Simulation summary

Zn2Mo5Te12 (Fmm2) / r²SCAN+rVV10 / formation energy -0.31 eV/atom
TaFe<sub>6</sub>Ge<sub>6</sub> (P6/mmm) / DFT (r2SCAN) / formation energy -0.07 eV/atom